rev-vdW-DF2 run on cyclo-CH(SiCl)CHCHCHCH/NiSi(111) (Ni/Si termination) finished: net atoms-in-molecules (AIM) charge of the adsorbate = -1.72 e, work function shift on adsorption at 1 adsorbate per 1.16 nm² = -0.31 eV, highest harmonic vibrational frequency of the adsorbate = 3008 cm-1
LAK on r2SCAN geometries run on amorphous InGaZnO4, O atom (bonded to 2 In and 1 Ga; 3.22 Å from the defect) at interstitial H (charge +1; as a hydroxyl; nearest metals Zn at 2.2 Å, In at 2.5 Å, In at 2.6 Å, Ga at 2.6 Å and In at 2.7 Å) (remark: such values missed their lab check; a learned potential made the glass) finished: ¹⁷O quadrupolar coupling constant C_Q = 4.06 MHz
binary-encounter-Bethe (BEB) theory on Hartree-Fock orbitals with an ωB97M-V threshold run on gaseous Fe(CO)4(NH3), name: amminetetracarbonyliron (remark: not checked against measurements; its ionization threshold is unsure; Hartree-Fock's electronic state may differ from DFT's) finished: ionization rate constant Kiz for Maxwellian electrons at Te = 2 eV = 6.4e-16 m³/s, ionization rate constant Kiz for Maxwellian electrons at Te = 3 eV = 3.3e-15 m³/s, ionization rate constant Kiz for Maxwellian electrons at Te = 5 eV = 1.7e-14 m³/s, ionization rate constant Kiz for Maxwellian electrons at Te = 10 eV = 9.1e-14 m³/s
transition-state theory on r2SCAN+rVV10 run on clean (100) surface of TiN, bis(ethylcyclopentadienyl)ruthenium adsorbed on a full inhibitor layer of dichlorodimethylsilane (bound by SiMe2Cl2 → SiC2H6Cl* + Cl*; 1.7 per nm²), less one molecule per cell,, 1.78 nm² cell, gas at 10 Pa (remark: not checked against measurements; with estimated vibrations) finished: lg θeq for molecular adsorption at 250 °C, with no reactions considered = -1.7
r2SCAN+rVV10 run on amorphous Si4O5N2, one Cl2 molecule, at one cell's lowest site, centred 2.55 Å from the nearest atom of the undisturbed glass, closest contact Cl to O 2.80 Å, at rest (remark: a learned potential made the glass; for the intact gas, which may also react with the glass) finished: net Bader charge on the molecule = -0.02 e, bond length of the molecule = 1.976 angstrom, max. glass-atom displacement = 0.24 angstrom, E_strain (glass) = 0.14 eV
TASK run on Ta3AlC2 MAX phase (remark: not checked against measurements) finished: a-axis ρ₀λ figure of merit in the constant-mean-free-path approximation = 74.8 ×10⁻¹⁶ Ω m², ρλ along the c axis at constant λ = 97.5 ×10⁻¹⁶ Ω m², direction-averaged ρ₀λ product (constant mean free path approximation) = 81.1 ×10⁻¹⁶ Ω m²
optB88-vdW//rev-vdW-DF2 run on adsorbed SiH on the Si-terminated (112) surface of tetragonal MoSi2, 1.24 nm² cell (remark: not checked against measurements; may be far too high, as forms that rebuild the surface were set aside) finished: integral formation energy per adsorbate at 4.8 nm⁻², SiH4(g)/H2(g) references = -0.22 eV
HSE06 (relaxed in HSE06) run on O_i defect in amorphous In-Ga-Zn oxide, cation ratio In:Ga:Zn = 1:3:6, at a site where it rests at charge 0 as a peroxide ion, with O bonded to Ga at 2.25 Å, In at 2.27 Å, and O bonded to Ga at 1.92 Å, Zn at 2.03 Å, Zn at 2.27 Å (remark: a learned potential made the glass; not checked against measurements, and a related check on crystals missed; the RPA puts such levels lower in energy; one site in one model) finished: (0/-2) charge transition level below the CBM = 0.94 eV
rev-vdW-DF2 run on the reaction Ru(C2H5)Cp(CO)2* + O* → Ru(CH3CH)Cp(CO)2* + OH* on Ru(10-11) (remark: this method puts whole depositions too far uphill) finished: reaction energy for separately adsorbed reactants and products = -0.73 eV
PBEsol run on rhodium silicide (Pnma), jump of one matrix silicon atom into an adjacent vacant silicon site, 3.71 Å jump with fractional vector -0.5, 0, -0.39 (remark: not checked against measurements) finished: energy barrier Eb = 2.88 eV
r2SCAN+rVV10 run on β-Si3N4(0001) with 6.0 NH2 and 6.0 NH per nm², band of the antisymmetric deformation of CH3 bonded to N (4 modes per cell) at the reacting site after the step N-H* + SiMe3(NMe2) → N-SiMe2(NMe2)* + CH4, 1.5 nm² cell (remark: such values missed their lab check in r2SCAN+rVV10; the product may have lower forms) finished: harmonic frequency ω of the band's lowest-frequency mode = 1462 cm-1, harmonic wavenumber of the highest mode in the band = 1507 cm-1, vibrational wavenumber (harmonic, probing field normal to the surface) = 1493 cm-1, infrared absorption wavenumber (harmonic approx., in-plane field) = 1481 cm-1
CCSD(T)//ωB97X-D3(BJ) run on ion-pair production in the gas phase (e + MoF2 → MoF⁺ + F⁻ + e) (remark: not checked against measurements) finished: thermochemical reaction threshold ΔE(0 K) = 9.92 eV
r²SCAN run on alpha-quartz silica (P3221), complex of H at an interstitial site and H at an interstitial site, charge 0 (remark: such values missed their lab check; the frozen core may make Si's shifts 10 to 20% too large) finished: Si 2p binding-energy shift from the defect-free crystal in the initial-state approximation (average of 2 atoms 2.5 Å from the defect center) = 0.08 eV, Si 2p binding-energy shift from the defect-free crystal in the initial-state approximation (average of 2 atoms 2.8 Å from the defect center) = 0.03 eV, Si 2p binding-energy shift from the defect-free crystal in the initial-state approximation (average of 2 atoms 3.1 Å from the defect center) = 0.04 eV, Si 2p binding-energy shift from the defect-free crystal in the initial-state approximation (average of 2 atoms 5.8 Å from the defect center) = -0.06 eV
r2SCAN+rVV10 run on phosphosilicate glass (P/Si molar ratio 0.125, simulated as Si32P4O74), reaction P-O + HF → P-F + H-O of one molecule with one P-O bond, at one 1.56 Å bond picked as typical, with the attacked P bonded to 4 O, and the leaving O to 1 P and 1 Si at an angle of 143° to the bond (remark: the glass is a bond-switching model; other bonds change too; the highest of 3 saddles; the H passes by way of another atom; a higher saddle may lie on the way) finished: zero-point vibrational energy (ZPVE) correction to the saddle-point energy relative to the free molecule and the gas-free glass = 0.05 eV
RPBE on r2SCAN geometries run on Ta interstitial in a-Cu50Ta50, relaxed from the largest voids, mean over sites (remark: not checked against measurements; a learned potential made the glass; other atoms move most in some hops) finished: E_sol(TS) of the lowest-barrier hop, ref. bulk Ta = 2.10 eV
a collision-limit estimate on ωB97M-V//PBE0-D3(BJ) run on gas-phase reaction RhCp(cod) → Rh(cod) + Cp, cod: 1,5-cyclooctadiene (remark: not checked against measurements; unsure, as CCSD(T) disagrees) finished: common logarithm of an upper bound on the high-pressure-limit rate constant in s⁻¹ at 200 °C = -22.3, common logarithm of an upper bound on the high-pressure-limit rate constant in s⁻¹ at 300 °C = -14.8, common logarithm of an upper bound on the high-pressure-limit rate constant in s⁻¹ at 400 °C = -9.6
r2SCAN+rVV10//rev-vdW-DF2 run on surface reaction Ta(CH3)2_ads + H_ads → Ta(CH3)_ads + CH4_ads on Al-terminated Al3Ta(110) (remark: the same calculation in rev-vdW-DF2 missed its lab check; a lower minimum lies just before the saddle) finished: E_act vs. separately adsorbed reactants = 0.65 eV
CCSD(T)//ωB97X-D3(BJ) run on gas-phase dissociative electron attachment e⁻ + GaMe(NH3) → Ga(NH3) + CH3⁻ (remark: not checked against measurements) finished: thermochemical reaction threshold ΔE(0 K) = 2.58 eV
HSE06 ΔSCF on r2SCAN geometries run on α-quartz germanium dioxide, O vacancy, charge +2, atom: O with 3 Ge at 1.87 to 1.93 Å, 1.9 Å from the defect (remark: such values missed their lab check) finished: O 1s core-level binding energy shift from the defect-free crystal = 2.53 eV
r2SCAN ΔSCF run on amorphous indium gallium zinc oxide with an atomic ratio of In:Ga:Zn = 3:1:2, O atom (neighbours Ga at 1.85 Å (which has 4 O), In at 2.11 Å (5 O), In at 2.13 Å (6 O)), defect-free, quenched sample 4 (remark: not checked against measurements; a learned potential made the glass) finished: O 1s BE shift vs. mean O BE of the defect-free film = -0.18 eV
PBEsol on HSE06 geometries run on zinc-blende gallium arsenide (F-43m), C at an interstitial site, charge +1, spin 1/2, about C2v symmetry, nucleus: Ga with 1 C at 1.90 Å and 2 As at 2.36 Å, 1.9 Å from the atom with the most spin finished: net unpaired spin inside the atomic Voronoi polyhedron = 0.002 electrons
harmonic transition-state theory on r2SCAN+rVV10//rev-vdW-DF2 run on the reaction CH3NCH* → CH2NCH* + H* on Si-terminated NiSi2(111) (remark: the same calculation in rev-vdW-DF2 missed its lab check on barriers) finished: log10 of the forward rate constant in s⁻¹ at 200 °C = 2.0, log10 of the forward rate constant in s⁻¹ at 300 °C = 3.8, log10 of the forward rate constant in s⁻¹ at 400 °C = 5.1
RPBE on r2SCAN geometries run on W interstitial in a-Ti35Al15N50, relaxed from the largest voids, mean over sites (remark: not checked against measurements; a learned potential made the glass) finished: E_sol vs. bulk W = 1.94 eV
ωB97M-V without VV10//ωB97X-D3(BJ) run on gaseous FeH(CO)3, name: tricarbonylhydridoiron (remark: not checked against measurements) finished: α_iso (static, electronic) = 11.6 Å3
r²SCAN run on heavily doped InAs (F-43m) with 1.56% substitution of As by Te ([Te] = 2.8×10²⁰ cm⁻³), periodic array of neutral dopants, at the undoped r2SCAN+rVV10 lattice (remark: not checked against measurements) finished: spin–orbit coupling (SOC) contribution to the Fermi level position above the conduction band bottom for rigid-band filling of the pure host to the same electron density = -0.001 eV
r²SCAN run on bixbyite yttrium oxide, Al atom occupying an Y lattice site, on the 8a site with 6 O neighbours at a mean 2.28 Å finished: no. of unpaired e⁻ (charge +3) = 1, no. of unpaired e⁻ (charge +1) = 1, no. of unpaired e⁻ (charge 0) = 0.0, local magnetic moment on the Al atom in charge state +3, within its PAW sphere = 0.00 μB
HSE06 band edges on the r2SCAN+rVV10 line-up run on a shorted capacitor of wurtzite Al0.67Sc0.33N (0001) between Al(111) electrodes, 8 cation planes thick, ordered alloy with zigzag chains of the rarer cation, fcc Al strained to fit the film, abrupt single-domain model, with 2/3 N added for each outermost cation at its top interface, polarized toward the top interface (remark: this method missed its lab check; an electrode reconstructed) finished: conduction-band offset from the electrode Fermi level (P away from the interface) = 1.28 eV, electron Schottky barrier height with polarization pointing toward the interface = 1.32 eV, hole SBH at the interface on the tail side of the polarization vector = 2.99 eV, p-type SBH (polarization into the interface) = 2.95 eV
ωB97M-V//ωB97X-D3(BJ) run on gas-phase dissociative ionization e⁻ + SiMeI → SiI + CH3⁺ + 2 e⁻ (remark: not checked against measurements) finished: thermochemical reaction threshold ΔE(0 K) = 12.84 eV
harmonic transition-state theory on rev-vdW-DF2 run on fragmentation of adsorbed Al(CH3)F into AlF and CH3 adspecies on Al-terminated RuAl(100) (remark: this method missed its lab check on barriers) finished: log10 of the forward rate constant in s⁻¹ at 200 °C = 6.4, log10 of the forward rate constant in s⁻¹ at 300 °C = 7.4, log10 of the forward rate constant in s⁻¹ at 400 °C = 8.2, log10(k_rev/s⁻¹) at 300 °C, per site at unit coverages = 10.3
rev-vdW-DF2 run on PF3 on Co/Si-terminated CoSi2(110) (remark: this method missed its lab check) finished: adsorption energy, with more negative values meaning stronger binding = -1.46 eV, reaction energy to form it from the gases HF, PH3 and H2 = -2.86 eV
ωB97M-V/C-PCM//B3LYP-D4 run on the aqueous cleavage of the Ti-O bond of Ti(OH)3-OSi(OH)3 (a cluster model of a silicate of Ti) by HF with H3O⁺, 3 further explicit waters, etchant at 1 mol/L, its parts already together, a path on which the metal first binds the new group (remark: this method missed its lab check; includes the metal's uptake of water; the metal may hold too few waters; forms with a further bridge, which can be much lower, were left out) finished: G_rel of the reactant complex (RC) at 25 °C, with the infinitely separated reactants set to zero = -15.3 kJ/mol, relative free energy ΔG of IM1 at 25 °C (bond still intact, new ligand other than water at the metal centre, separated reactants taken as zero) = -59.6 kJ/mol, free energy of the hydrogen-transfer transition state TS2 with respect to the isolated reactants at 25 °C = -26.6 kJ/mol, Gibbs energy of the 2nd intermediate with respect to the infinitely separated reactants at 25 °C (bond retained, new group other than water coordinated to the metal) = -31.9 kJ/mol, Gibbs free energy of TS3 (Ti-O bond cleavage) relative to the separated reactants at 25 °C = -23.7 kJ/mol, Gibbs free energy of the product complex relative to the separated reactants at 25 °C = -25.8 kJ/mol
r2SCAN+rVV10 run on supported Rh_2 cluster on bare ZrN(100), unreacted with the surface (remark: this method missed its lab check; the program warned about an electronic state) finished: energy of the heaped or upright form less the flat-lying form = 2.36 eV